pyrochlore lutetium stannate, (111) face
functional: DFT-r2SCAN
remark: may be polar
specific surface energy: 1.6 J m-2

KAgHfTe3 (P21/m, #11), (001) face
functional: DFT-r2SCAN
specific surface energy: 0.2 J m-2